Calculated properties

At the r2SCAN+rVV10 with HSE06 band edges level, a fcc Au(111)/rhombohedral NaNO₃(101̄4) Schottky contact, lattice match 2 (remark: this method failed a lab check: a barrier's change between two metals on one substrate) shows a Schottky barrier height for electrons of 1.89 eV and a Schottky barrier height for holes of 3.24 eV.
According to r2SCAN+rVV10 with HSE06 band edges, Im-3m K(110) on Fd-3m Gd2Sn2O7(110) (remark: this method failed a lab check: a barrier's change between two metals on one substrate; 4f levels left out) has a Schottky barrier height for electrons of 1.14 eV and a Schottky barrier height for holes of 3.41 eV.
According to r2SCAN+rVV10 with HSE06 band edges, a tetragonal TiAl(101)/trigonal SrMg₂As₂(0001) Schottky contact, lattice match 3 (remark: this method failed a lab check: a barrier's change between two metals on one substrate) has a Schottky barrier height for electrons of 0.504 eV and a Schottky barrier height for holes of 1.35 eV.
According to r2SCAN+rVV10 with HSE06 band edges, a bcc Nb(110)/cubic Gd₂O₃(110) Schottky contact (remark: this method failed a lab check: a barrier's change between two metals on one substrate; 4f levels left out) has a Schottky barrier height for electrons of 1.14 eV and a Schottky barrier height for holes of 4.25 eV.
According to r2SCAN+rVV10 with HSE06 band edges, a fcc Au(100)/tetragonal Sr₂TiO₄(001) Schottky contact (remark: this method failed a lab check: a barrier's change between two metals on one substrate) has a Schottky barrier height for electrons of 1.58 eV and a Schottky barrier height for holes of 1.95 eV.
At the r2SCAN+rVV10 with HSE06 band edges level, a fcc Al(100)/tetragonal Ba₃In₂O₆(001) Schottky contact (remark: this method failed a lab check: a barrier's change between two metals on one substrate) shows a Schottky barrier height for electrons of -0.525 eV and a Schottky barrier height for holes of 2.64 eV.
According to r2SCAN+rVV10 with HSE06 band edges, a fcc Pt(100)/hexagonal CdS(101̄0) Schottky contact, lattice match 4 (remark: this method failed a lab check: a barrier's change between two metals on one substrate) has a Schottky barrier height for electrons of 0.415 eV and a Schottky barrier height for holes of 1.78 eV. Experimentally, Pt on CdS has a Schottky barrier for electrons of 1.1 eV (300 K, n-type, chemically prepared surface, photoelectric).
At the r2SCAN+rVV10 with HSE06 band edges level, a cubic Pd₃Sn(110)/orthorhombic Ca₃SiO(100) Schottky contact (remark: this method failed a lab check: a barrier's change between two metals on one substrate) shows a Schottky barrier height for electrons of 0.789 eV and a Schottky barrier height for holes of -0.236 eV.